crystal; system; theory; remark; result
bcc-W(110)/O/bcc-W(110) with an interfacial O areal density of 15.8 nm⁻²; stack given from the bottom upwards, close-packed rows aligned; DFT (r2SCAN); "this method missed its lab check; an idealized interface"; interface-stack work of separation, weakest plane 1.22 J/m²
the Σ3 (33-2)/(-1 -1 14)[1-10] asymmetric tilt grain boundary in bcc Mo; -; RPBE; not checked against measurements; ideal work of separation 4.71 J/m²
Σ19 [11̄0](331) symmetric tilt boundary in face-centred cubic Ir; -; RPBE; not checked against measurements; ideal work of separation 3.64 J/m²
fcc Rh Σ11(113)[11̄0] STGB; -; DFT-PBEsol; not checked against measurements; ideal work of separation 5.26 J/m²
Σ31 (7-32)[11-2] symmetric tilt grain boundary in fcc Al; -; DFT (r2SCAN); not checked against measurements; ideal work of separation 1.67 J/m²
Σ29 (520)[001] symmetric tilt grain boundary in rock-salt TiN; -; RPBE; not checked against measurements; ideal work of separation 1.53 J/m²
Σ5 (001) twist grain boundary in CsCl-type IrAl; -; RPBE; "not checked against measurements; a lower structure may exist"; ideal work of separation 3.03 J/m²
symmetric [12̄10] tilt GB on the (202̄1) plane in hcp Zr; -; DFT-PBEsol; not checked against measurements; ideal work of separation 3.33 J/m²
the Σ5 (430)/(100)[001] asymmetric tilt grain boundary in diamond-cubic Si; -; hybrid DFT (HSE06); not checked against measurements; ideal work of separation 2.83 J/m²
the Σ3 (111)[1-10] symmetric tilt grain boundary in fcc Ag; -; DFT-PBEsol; not checked against measurements; ideal work of separation 2.03 J/m²
Σ3 [11̄0] asymmetric tilt grain boundary joining the (221̄) and (001) planes in rocksalt MgO; -; hybrid DFT (HSE06); not checked against measurements; ideal work of separation 1.04 J/m²
Σ33(441)[11̄0] STGB in an fcc copper bicrystal; -; DFT (r2SCAN); "not checked against measurements; a lower structure may exist; may depend on the cell's size"; ideal work of separation 2.84 J/m²
the coincidence interface of RhAl(110) with O-terminated α-quartz SiO2(0001); matched at 10:6 surface cells, rotated by 0°, SiO2 strained by 0.9% and -1.1%; DFT-PBEsol; "the same calculation in r2SCAN missed its lab check; an idealized interface; a lower structure may exist; the partner has distorted; the bare oxygen-rich face may have a lower form; its electronic or magnetic state is unsure"; work of separation for a clean split at the interface, with no atoms transferred between the faces 4.86 J/m²
Σ3 (110) twist grain boundary in bcc Ta; -; RPBE; not checked against measurements; ideal work of separation 4.20 J/m²
(012) twin boundary in C54-phase TiSi₂; with a the shortest axis and c the longest; RPBE; not checked against measurements; ideal work of separation 2.37 J/m²
Σ3 [11̄0] asymmetric tilt grain boundary joining the (111̄) and (1̄1̄5) planes in rocksalt ZrN; -; RPBE; "not checked against measurements; a lower structure may exist"; ideal work of separation 2.16 J/m²